DFT results

[LAK on r2SCAN geometries] amorphous InGaZnO4, Ga atom (bonded to 4 O and 1 H; to 4 O without the defect; 1.90 Å from the defect) at interstitial H (charge -1; as H on metal; nearest metals Zn at 1.6 Å, Ga at 1.9 Å, Zn at 2.7 Å, Zn at 3.0 Å and Zn at 3.6 Å) (remark: such values missed their lab check; a learned potential made the glass; usually not the lowest form at this charge): ⁷¹Ga QCC (C_Q) = -23.9 MHz